Calculated properties

Crystal  Symmetry  Functional  Result
AlTaZrC  P$\bar{3}$m1  r²SCAN  interband ε2 (0.5 eV) 52; interband ε2 (0.75 eV) 36; interband ε2 (1 eV) 27; interband ε2 (1.25 eV) 24; interband ε2 (1.5 eV) 21; interband ε2 (2 eV) 14
Bi$_{2}$PtLa  P4/nmm  r²SCAN+rVV10  calculated band gap 0.00 eV
Fe3C-type Pt$_{3}$Si  -  r²SCAN  mean Bader charge (Pt) -0.57 e; mean Bader charge (Si) 1.70 e
Zr$_{3}$Mg$_{4}$  I4/mmm  r²SCAN  mean Bader charge (Mg) 0.70 e; mean Bader charge (Zr) -0.90 e
PdNi$_{4}$Nb  F$\bar{4}$3m  r²SCAN  elastic constant (C11) 371 GPa; elastic constant (C12) 163 GPa; elastic constant (C44) 122 GPa
Ba4Ag3  R-3m  r²SCAN  states at the Fermi level per eV per atom of its element (Ba 5d) 1.08; states at the Fermi level per eV per atom of its element (Ag 4d) 0.028
Cu3Mo4O12  R-3  r²SCAN+U  shear modulus 99.1 GPa; Young's modulus 259 GPa; Poisson ratio 0.31; density 6.08 g/cm³; hydrostatic bulk modulus 222 GPa; universal anisotropy index 0.69
Ta$_{2}$Sr$_{3}$O$_{8}$  C2/c  r²SCAN shifted to the HSE06 gap  onset of direct absorption at 1 per μm 5.81 eV; calculated onset above band gap 0.19 eV; onset of direct absorption at 10 per μm 6.16 eV; direct absorption at 589 nm 0.00 per μm; efficiency of an ideal solar cell 0.5 μm thick by direct absorption 0.0 %
K2LaYTe4  P2/m  r²SCAN+rVV10  calculated least direct gap 1.74 eV; calculated band gap with spin-orbit coupling 1.46 eV
AuSrSbTe$_{3}$  P2$_{1}$/m  r²SCAN+rVV10  elastic constant (C44) 17.7 GPa; elastic constant (C55) 16.4 GPa; elastic constant (C66) 33.5 GPa; elastic constant (C15) -3.7 GPa; elastic constant (C25) -1.8 GPa; elastic constant (C35) 0.3 GPa
GaAu$_{2}$Ba  Pnma  r²SCAN  nearest neighbours (Au–Ga) 2.62 Å; nearest neighbours (Ba–Au) 3.25 Å
GaSc$_{4}$S$_{3}$  I4/mmm  r²SCAN  states at the Fermi level per eV per atom of its element (Sc 3d) 0.39; states at the Fermi level per eV per atom of its element (Ga 4s) 0.002; states at the Fermi level per eV per atom of its element (Ga 4p) 0.17; states at the Fermi level per eV per atom of its element (S 3p) 0.040
VAs2  C2/m  r²SCAN  states at the Fermi level 0.13 per eV per atom
BaZrGe2O7  C2  r²SCAN  hydrostatic bulk modulus 102 GPa
Co$_{2}$Na$_{5}$S$_{4}$Br  I4mm  r²SCAN  electron mass (in the ab plane) 21 m_e; electron mass (along c) 5.7 m_e
Au$_{2}$Cs$_{5}$  C2/c  r²SCAN  net moment 0.07 μB/atom